Task: estimate the r2SCAN result for WMnRu2 (Fm-3m, No. 225).
Answer: average net Bader charge per W atom 0.76 e, average net Bader charge per Mn atom 0.74 e and average net Bader charge per Ru atom -0.75 e

Q: What does r2SCAN give for Ba7RhAu4 (Cm)?
A: The average net Bader charge per Ba atom is 1.09 e, the average net Bader charge per Rh atom is -1.74 e and the average net Bader charge per Au atom is -1.48 e.

Task: estimate the r2SCAN result for Sr3NiIn3Ge2 (P-62m, No. 189).
Answer: average net Bader charge per Sr atom 1.32 e, average net Bader charge per Ni atom -0.74 e, average net Bader charge per In atom -0.18 e and average net Bader charge per Ge atom -1.34 e

Q: What does r2SCAN give for Y3Mg3Rh2Al (P-62m, No. 189)?
A: The average net Bader charge per Y atom is 1.54 e, the average net Bader charge per Mg atom is 1.37 e, the average net Bader charge per Rh atom is -2.85 e and the average net Bader charge per Al atom is -3.02 e.

Task: estimate the r2SCAN+rVV10 result for C11H18N2O2 (P-1, No. 2).
Answer: average net Bader charge per C atom 0.34 e, average net Bader charge per H atom 0.07 e, average net Bader charge per O atom -1.25 e and average net Bader charge per N atom -1.32 e

Task: estimate the r2SCAN+U result for Fe2TiV3(PO4)6 (P1, No. 1).
Answer: average net Bader charge per Fe atom 1.58 e, average net Bader charge per Ti atom 2.48 e, average net Bader charge per V atom 2.16 e, average net Bader charge per P atom 3.90 e and average net Bader charge per O atom -1.48 e

Task: estimate the r2SCAN+U+rVV10 result for K2NiBr2Cl2 (Fmmm, No. 69).
Answer: average net Bader charge per K atom 0.85 e, average net Bader charge per Ni atom 1.05 e, average net Bader charge per Br atom -0.66 e and average net Bader charge per Cl atom -0.72 e

Q: What does r2SCAN give for ThTcAsN (P4/nmm, No. 129)?
A: The average net Bader charge per Th atom is 2.35 e, the average net Bader charge per Tc atom is 0.14 e, the average net Bader charge per As atom is -0.78 e and the average net Bader charge per N atom is -1.71 e.

Q: What does r2SCAN give for LaPdTl (P-62m, No. 189)?
A: The average net Bader charge per La atom is 1.46 e, the average net Bader charge per Pd atom is -1.02 e and the average net Bader charge per Tl atom is -0.44 e.

Task: estimate the r2SCAN result for ScMgZr2 (Pmm2, No. 25).
Answer: average net Bader charge per Sc atom 1.00 e, average net Bader charge per Mg atom 0.87 e and average net Bader charge per Zr atom -0.93 e

Q: What does r2SCAN+U give for Cs2KUF8 (I-4m2)?
A: The average net Bader charge per Cs atom is 0.93 e, the average net Bader charge per K atom is 0.92 e, the average net Bader charge per U atom is 3.19 e and the average net Bader charge per F atom is -0.75 e.

Q: What does r2SCAN give for monoclinic Sr2ScSbO6?
A: The average net Bader charge per Sr atom is 1.63 e, the average net Bader charge per Sc atom is 2.11 e, the average net Bader charge per Sb atom is 3.07 e and the average net Bader charge per O atom is -1.41 e.

Q: What does r2SCAN give for CaAc2ZrO6 (P2_1/c, No. 14)?
A: The average net Bader charge per Ca atom is 1.56 e, the average net Bader charge per Ac atom is 2.25 e, the average net Bader charge per Zr atom is 2.61 e and the average net Bader charge per O atom is -1.45 e.

Task: estimate the r2SCAN result for Ba2PdZn5 (Cmcm, No. 63).
Answer: average net Bader charge per Ba atom 1.19 e, average net Bader charge per Pd atom -1.02 e and average net Bader charge per Zn atom -0.27 e

Q: What does r2SCAN give for Y2Zn3Ge (Pmm2, No. 25)?
A: The average net Bader charge per Y atom is 1.68 e, the average net Bader charge per Zn atom is -0.68 e and the average net Bader charge per Ge atom is -1.32 e.

Q: What does r2SCAN give for quadruple perovskite calcium copper ruthenate?
A: The average net Bader charge per Ca atom is 1.62 e, the average net Bader charge per Cu atom is 1.21 e, the average net Bader charge per Ru atom is 1.82 e and the average net Bader charge per O atom is -1.04 e.

Q: What does r2SCAN give for CeOS (P4/nmm, No. 129)?
A: The average net Bader charge per Ce atom is 2.20 e, the average net Bader charge per O atom is -1.20 e and the average net Bader charge per S atom is -1.00 e.

Task: estimate the r2SCAN result for LiNbO3 (Amm2).
Answer: average net Bader charge per Li atom 0.92 e, average net Bader charge per Nb atom 2.87 e and average net Bader charge per O atom -1.26 e

Q: What does r2SCAN give for Ca2Ag4ZnGa3 (P-4m2, No. 115)?
A: The average net Bader charge per Ca atom is 1.43 e, the average net Bader charge per Ag atom is -0.66 e, the average net Bader charge per Zn atom is 0.08 e and the average net Bader charge per Ga atom is -0.10 e.

Task: estimate the r2SCAN result for CaAgZn (Ima2, No. 46).
Answer: average net Bader charge per Ca atom 1.38 e, average net Bader charge per Ag atom -0.85 e and average net Bader charge per Zn atom -0.53 e

Task: estimate the r2SCAN+rVV10 result for La2Al2Se (R-3m).
Answer: average net Bader charge per La atom 1.48 e, average net Bader charge per Al atom -0.76 e and average net Bader charge per Se atom -1.43 e

Task: estimate the r2SCAN result for Rb3LiPb4 (Cmcm).
Answer: average net Bader charge per Rb atom 0.73 e, average net Bader charge per Li atom 0.86 e and average net Bader charge per Pb atom -0.76 e

Task: estimate the r2SCAN result for Y4SiSe2S (P2/m, No. 10).
Answer: average net Bader charge per Y atom 1.74 e, average net Bader charge per Si atom -2.22 e, average net Bader charge per Se atom -1.53 e and average net Bader charge per S atom -1.67 e

Task: estimate the r2SCAN result for Ti10PtSb5 (I422, No. 97).
Answer: average net Bader charge per Ti atom 1.02 e, average net Bader charge per Pt atom -2.20 e and average net Bader charge per Sb atom -1.59 e